Calculated properties

## SrZrO3 [Pnma], (001) surface, 8.7 Å film
RPBE results
electron affinity: 1.78 eV

## InP, (110) slab, slab thickness of about 13 Å
HSE06@PBE results
electron affinity: 3.99 eV

## WMoSe<sub>4</sub> [C2/m, monoclinic], freestanding sheet, 3L
PBE+D3(BJ) results
electron affinity: 3.93 eV

## CrSiTe3 [R-3], sheet, 1 layer
r2SCAN meta-GGA results
electron affinity: 4.29 eV

## Ga3Al2P5 [R3m], (11-20) surface, 3.9 Å film
PBE+D3 results
electron affinity: 3.93 eV

## Sn<sub>4</sub>GeSeTe<sub>4</sub>(11-20) slab [R3m, rhombohedral], 8.8 Å thin film
DFT (PBE) results
electron affinity: 3.99 eV

## In5P3Sb2 [Imm2], (100) surface, 8.6 Å film
r2SCAN meta-GGA results
electron affinity: 3.79 eV

## Al<sub>2</sub>GaP<sub>2</sub>As(11-20) slab [P3m1, trigonal], 5.9 Å thin film
PW91 results
electron affinity: 5.09 eV

## alpha-TiCl<sub>3</sub>, freestanding sheet, 1L
r2SCAN+rVV10 results
electron affinity: 5.27 eV

## antifluorite Li<sub>2</sub>S(1 1 1) slab, 16.4 Å thin film
DFT-LDA results
electron affinity: 1.41 eV

## Zn4SSeTe2 [Cm], (0 1 0) surface plane, film 10.4 angstroms in thickness
r2SCAN meta-GGA results
electron affinity: 3.52 eV

## In<sub>4</sub>NP<sub>2</sub>As(11-20) slab [R3m, rhombohedral], 4.1 Å thin film
DFT (PBE) results
electron affinity: 3.85 eV

## CaF<sub>2</sub>(0 0 1) slab [Pnma, orthorhombic], 3.5 Å thin film
DFT-LDA results
electron affinity: 2.00 eV

## Al<sub>2</sub>NP(11-20) slab [P3m1, trigonal], 3.5 Å thin film
HSE06 hybrid DFT results
electron affinity: 2.71 eV

## AlBAsSb(11-20) slab [R3m, rhombohedral], 7.8 Å thin film
HSE06 hybrid DFT results
electron affinity: 4.09 eV

## RbAuO2 [Cmcm], (100) surface, 9.4 Å film
DFT (PBE) results
electron affinity: 2.40 eV